Compound & System & Theory & Remark & Result \\
\hline
α-cristobalite SiO$_2$(101) surface with 4.9 single silanol groups/nm² & reaction Ga-O-H* + SiH3(NiPr2) → Ga-O-SiH3* + HNiPr2 (next cycle's ligand exchange; following O-H* + GaMe3 → O-GaMe2* + CH4 and then O-GaMe2* + H2O → O-GaMe(OH)* + CH4 and then O-GaMe(OH)* + H2O → O-Ga(OH)2* + CH4; the grafted Ga is bonded to one O and one OH of the surface), 1.63 nm² cell & RPBE//r²SCAN+rVV10 & r2SCAN+rVV10 missed its lab check on barriers; a barrierless path may exist; the reference surface relaxed to a lower form; the starting fragment isn't quite the equation's & activation energy (from an intermediate) 0.49 eV; relative energy of the TS (separated reactants = 0) 0.62 eV; ΔE‡_rev (adsorbed products → TS) 0.89 eV; overall barrier for reaction and desorption, taken as the largest uphill energy difference from any earlier to any later state 0.62 eV \\
clean Ge(001)-(2×1) apart from the reaction site & reaction SiCl3* → SiCl2* + Cl* (decomposition of an adsorbed fragment; the group's Cl moves to a surface Ge atom that is bonded to its site, and its Si atom bonds to a surface Ge atom that is bonded to its site) at neighbouring atoms of two dimers in one row (Ge-SiCl3 and Ge-Cl), 2.56 nm² cell & r²SCAN+rVV10 & this method missed its lab check on barriers; a state with two lone dangling bonds may have a lower, spin-polarized form & reaction barrier 1.01 eV; reverse reaction barrier 0.61 eV \\
H-terminated Si(110) (one H per surface Si atom) & etch step (*Si)Si(OH)3 + H2O(g) + H2O(g) → *SiH + H2O(g) + Si(OH)4(g) (H2O breaking the last Si-Si back bond, with a second H2O as the proton's relay; once the site has reacted with 2 H2O), 1.25 nm² cell & r²SCAN+rVV10 & this method missed its lab check on barriers; a lower path may exist; in some methods the barrier is that of a needless saddle; the relay never takes the proton & E(TS) − E(adsorbed reactants) 1.28 eV; relative TS energy (separated reactants = 0) 0.22 eV; overall reaction barrier, taken as the greatest climb from any state to a later one on the energy profile including desorption 1.28 eV \\
clean Si(001)-(2×1) apart from the reaction site & reaction SiH2Cl* → SiH2* + Cl* (decomposition of an adsorbed fragment; the group's Cl moves to a surface Si atom that is three or more bonds from its site, and its Si atom bonds to a surface Si atom that is two bonds from its site) at the two atoms of one dimer (Si-SiH2Cl and Ge-Cl), 2.36 nm² cell & RPBE//r²SCAN+rVV10 & r2SCAN+rVV10 missed its lab check on barriers; a state with two lone dangling bonds may have a lower, spin-polarized form; the reference surface relaxed to a lower form & reaction barrier 0.72 eV; reverse reaction barrier 0.93 eV \\